Calculated properties

[r2SCAN] Pb2GeO4 (Pnma, No. 62) (remark: doubtful): me* = 0.52 m0
[r2SCAN-L] thortveitite-type In2Ge2O7: me* = 0.25 m0
[r2SCAN+D3(BJ)] C2MgN2Se2 (P21/c, No. 14): me* = 1.25 m0
[rVV10] C18H14N2S4 (P21/c): me* = 2.72 m0
[rev-vdW-DF2] Mo3Se3S2Te (Cm, No. 8): me* = 0.73 m0
[HSE12s+SOC] CH4N2Te (P21212, No. 18): me* = 1.39 m0
[GLLB-SC] ordered Al0.5Ga0.5NbO4 (Cm, No. 8), +1% uniaxial deformation along [001] (remark: doubtful): me* = 1.65 m0
[r2SCAN+D3(BJ)] C2H9N11O8 (C2/c, No. 15), at p = 2 GPa (remark: doubtful: two programs disagree under rVV10): me* = 5.30 m0
[r2SCAN] Ba2CdSb2 (Cmc21, No. 36): me* = 0.20 m0
[LDA] KNCO (R3m, No. 160): me* = 0.65 m0
[optB88-vdW] COTe (R3m, No. 160), -1% uniaxial deformation along [11-20] (remark: doubtful): me* = 1.01 m0
[mBEEF] MgBe3S3Se (Pmm2) (remark: doubtful): me* = 0.41 m0
[HSE06] BaAl2Zr2O8 (P-3, No. 147): me* = 0.53 m0
[LDA] wolframite-type MgWO4 (P2/c, No. 13): me* = 2.19 m0
[TASK] MgSc2SiO6 (R-3): me* = 2.57 m0
[PBEsol] Y2GaAlN4 (C2/m), +1% uniaxial strain along [010], other dimensions held (remark: doubtful): me* = 0.36 m0
[mBEEF] Cu2TiS2Te (Imm2, No. 44) (remark: doubtful): me* = 2.87 m0
[r2SCAN] Rb2KAu3Bi2 (R-3m, No. 166), [0001], [11-20] shear strain component = +3%: me* = 0.32 m0
[r2SCAN+D3(BJ)] N2O (Pnma, No. 62), [001], [100] shear strain component = +3.38%: me* = 1.92 m0
[r2SCAN] Ag4CuAuNb2Te8 (I-4m2) (remark: doubtful): me* = 1.10 m0
[LDA] Ga6Se5S (P3m1): me* = 0.12 m0
[MS1] CS2 (Cmce), at 2 GPa (remark: doubtful): me* = 0.84 m0
[vdW-DF3-opt2] LiNCO (R-3, No. 148): me* = 3.01 m0
[HSE06] BaGa2HfO6 (R-3, No. 148): me* = 0.42 m0